First-principles data

- NaCaAt3 in P63/mmc: PET-MAD-S 1.6 (machine-learned potential) formation energy -1.43 eV per atom
- tetragonal Zr2PdCu3In2 in P-4m2, no. 115: LAK (remark: doubtful: it includes the strain energy of another functional's geometry) formation energy -0.33 eV per atom
- trigonal Ta2TiMoP4 in P3m1, no. 156: r2SCAN formation energy -0.97 eV per atom
- rhombohedral BaSrBiVO6 in R3, no. 146: r2SCAN formation energy -2.51 eV per atom
- In4S5Te in C2/m: LDA (remark: doubtful: it includes the strain energy of another functional's geometry) formation energy -0.44 eV per atom
- LaZr2Ga2 in I4/mmm: PBEsol formation energy -0.45 eV per atom
- monoclinic Sr3CaAg6In2 in Pm, no. 6: LDA (remark: doubtful: it includes the strain energy of another functional's geometry) formation energy -0.31 eV per atom
- tetragonal CuGa3P2Te2 in P-4m2, no. 115: WC formation energy -0.24 eV per atom
- orthorhombic CsAuSe in Cmcm, no. 63: PBEsol formation energy -0.72 eV per atom
- orthorhombic WTiMo2C4 in Pmm2, no. 25: SevenNet-0 (machine-learned potential) formation energy -0.23 eV per atom
- monoclinic Ba2Ca2Zn2BiAs3 in Cm, no. 8: MACE-MPA-0+D3(BJ) (machine-learned potential) formation energy -0.90 eV per atom
- cubic Ba2AuAs in Fm-3m, no. 225: LDA formation energy -0.95 eV per atom
- cubic Rb2MgZnF6 in Fm-3m, no. 225: PET-MAD-S 1.6 (machine-learned potential) formation energy -3.20 eV per atom
- Ti2AgAl3 in P3m1: PET-OMAD-S (machine-learned potential) formation energy -0.12 eV per atom
- tetragonal CoIn4 in I4/mmm, no. 139: MACE-MPA-0 (machine-learned potential) formation energy 0.06 eV per atom
- monoclinic CaBiS3 in C2/m, no. 12: HSE06 formation energy -0.95 eV per atom
- monoclinic BiScS3 in P21/m, no. 11: HSE06 (remark: doubtful: it includes the strain energy of another functional's geometry) formation energy -1.26 eV per atom
- rhombohedral Ga3ScO6 in R-3, no. 148: r2SCAN+D3(BJ) formation energy -2.42 eV per atom
- rhombohedral Ge2SeTe in R-3m, no. 166: LDA formation energy -0.13 eV per atom
- rhombohedral MnRu2Al in R-3m, no. 166: HSE06 formation energy -0.46 eV per atom
- rhombohedral ZnSc2O in R3m, no. 160: HSE06 formation energy -1.54 eV per atom
- SnNbAsO6 in P312: SOGGA formation energy -1.82 eV per atom
- Sc3Si5 in P-62m: MACE-MPA-0 (machine-learned potential) formation energy -0.61 eV per atom [lab value: Sc3Si5 (AlB2 type, P6/mmm): formation enthalpy -569 kJ/mol (298 K)]
- orthorhombic HfIrCu in Cmcm, no. 63: r2SCAN formation energy -0.67 eV per atom
- Ca2SiSe2S2 in Cc: PET-OMat-S (machine-learned potential) formation energy -1.42 eV per atom
- orthorhombic BeZn2S3 in Imm2, no. 44: AM05 (remark: doubtful: it includes the strain energy of another functional's geometry) formation energy -0.82 eV per atom
- SrAg2Au2 in I4/mmm: PET-MAD-S 1.6 (machine-learned potential) formation energy -0.40 eV per atom
- monoclinic Zn3CdSSeTe2 in Cm, no. 8: vdW-DF2 formation energy -0.62 eV per atom
- rhombohedral Ba3La4O9 in R3, no. 146: BEEF-vdW formation energy -3.18 eV per atom
- AlTiZnGa in Pmmm: AM05 formation energy -0.43 eV per atom
- AlB2-type MgB2 in P6/mmm, no. 191: r2SCAN formation energy -0.18 eV per atom [lab value: formation enthalpy -13.3 kcal/mol (298 K)]
- Li2ZnSi in F-43m: LDA formation energy -0.32 eV per atom